Simulation summary

When isopropoxodimethylaluminium adsorbed on a full inhibitor layer of acetic acid (bound by AcOH + OH* → C2H3O2* + H2O; 3.4 per nm²), less one molecule per cell, on amorphous SiO2 with 4.1 OH per nm² (1.45 nm² cell, gas at 10 Pa) is calculated with transition-state theory on optB88-vdW//r2SCAN+rVV10 (remark: not checked against measurements; one patch of a glass that a learned potential made; the slab has a lower form; with estimated vibrations), the base-10 logarithm of the equilibrium fractional coverage of the intact adsorbate at 250 °C, without reactions is -2.2.